Simulation summary

When AlCaGaSr [Amm2, orthorhombic] is calculated with r²SCAN, the formation enthalpy is -0.37 eV atom⁻¹. We ran r²SCAN on Pt4Ta3 [I4/mmm, tetragonal] and found that its R(450 nm) is 55 %, its R(550 nm) is 49 %, its R(633 nm) is 46 % and its R(650 nm) is 47 %. When Co2IrTi [P4/mmm, tetragonal] is calculated with r²SCAN, the shortest Co–Co bond length is 2.58 Å and the nearest-neighbour Ti–Ir distance is 2.58 Å. When K2MoO6Pa [I4/mmm, tetragonal] is calculated with HSE, the calculated band-gap energy is 1.52 eV. We ran r²SCAN on Ga2GePd5 [Pbam, orthorhombic] and found that its interband part of Im ε(ω) at a photon energy of 3 eV is 9.6 and its interband part of Im ε(ω) at a photon energy of 5 eV is 7.9. When Mn4VZn10 [C2/m, monoclinic] is calculated with r²SCAN, the magnetic moment per atom is 0.00 Bohr magnetons per atom. We ran r²SCAN on Ag2Cs3HO14P4 [P-1, triclinic] and found that its electron effective mass for density of states calculations is 11 m0, its CB effective density of states at 300 K is 9.1e+20 per cm³, its E(next same-spin CB) − E(lowest CB) is 0.00 eV, its effective hole mass is 3.0 m0, its mh* (DOS) is 10 m0 and its NV (300 K) is 8.1e+20 per cm³. We ran r²SCAN on Cu7Mg [Fm-3m, cubic] and found that its electron occupation of the 3d subshell per copper atom is 9.8 and its normalized first moment of the occupied Cu 3d projected density of states about EF is -3.11 eV. We ran r²SCAN+rVV10 on C5H6OS2 [P21/c, monoclinic] and found that its conduction-band effective mass is 3.00 m0. When Ir5Ta4Zr [P4/mmm, tetragonal] is calculated with r²SCAN, the formation enthalpy is -0.67 eV atom⁻¹. We ran r²SCAN on C2FeGd [Amm2, orthorhombic] and found that its G is 92.3 GPa, its elastic modulus (E) is 229 GPa, its lateral contraction ratio ν is 0.24, its calculated density is 7.71 g/cm³, its bulk modulus under hydrostatic loading is 140 GPa and its universal anisotropy index A^U is 0.42. We ran r²SCAN on Ba2Ag5In4 [Fmmm] and found that its formation enthalpy is -0.29 eV atom⁻¹. We ran r²SCAN on Co2Pd5Pt4 [P2/m] and found that its calculated Eg^SOC is 0.00 eV. When Li2NaO4Ta [I-42m, tetragonal] is calculated with r²SCAN, the conduction-band effective mass is 0.81 m0. We ran HSE on RbC4O2N2H3S [C2/m] and found that its calculated band-gap energy is 3.97 eV. We ran r²SCAN on B2Co5Y3 [P4/mbm, tetragonal] and found that its cell volume per atom is 14.0 A^3/atom. When C9H10O4 [P21, monoclinic] is calculated with r²SCAN+rVV10, the mean Bader atomic volume of carbon is 9.3 Å3, the mean Bader atomic volume of hydrogen is 5.5 Å3 and the mean Bader atomic volume of oxygen is 16.1 Å3. We ran r²SCAN+U on Co6OF11 [Cm] and found that its elastic modulus c44 is 22.7 GPa, its elastic modulus c55 is 58.6 GPa, its elastic modulus c66 is 21.9 GPa, its elastic modulus c15 is -4.7 GPa, its elastic modulus c25 is 30.6 GPa and its elastic modulus c35 is -3.9 GPa. When Ag4GeTe4 [Cmcm, orthorhombic] is calculated with r²SCAN+rVV10, the ωp is 0.44 eV, the rms electron group velocity at EF is 2.38 ×10⁵ m/s, the product of electrical resistivity ρ and carrier mean free path λ is 686 ×10⁻¹⁶ Ω m², the lowest free-carrier plasma energy is 0.29 eV, the maximum Drude plasma frequency is 0.64 eV and the product of bulk resistivity and mean free path (ρ0λ) along the optimal axis is 330 ×10⁻¹⁶ Ω m². When Cu4Zn5Ga [C2/m] is calculated with r²SCAN, the mean Bader atomic volume of copper is 12.8 Å3, the mean Bader atomic volume of zinc is 14.2 Å3 and the mean Bader atomic volume of gallium is 14.8 Å3. When H7IrNa2 [C2/c, monoclinic] is calculated with r²SCAN+rVV10, the conduction-band effective mass is 0.64 m0. We ran r²SCAN+rVV10 on InTe8Zr4 [R-3m, rhombohedral] and found that its K0 is 24 GPa. When Mg2Pt4Zn3 [C2/m, monoclinic] is calculated with r²SCAN, the bare Drude plasma energy is 5.98 eV, the lowest principal unscreened plasma frequency is 4.76 eV, the energy of the lowest plasmon mode is 15.92 eV, the plasmonic figure of merit −ε′/ε″ at 633 nm is 0.42, the solar absorptance at zero transmittance is 33 % and the light transmittance τv of a 10 nm layer is 28 %. We ran r²SCAN on Ag2GeS3SeSr [P1, triclinic] and found that its electron effective mass for density of states calculations is 0.27 m0, its CB effective density of states at 300 K is 3.6e+18 per cm³, its gap to the next-higher conduction band is 1.48 eV, its effective hole mass is 0.44 m0, its mh* (DOS) is 0.46 m0 and its NV (300 K) is 7.9e+18 per cm³.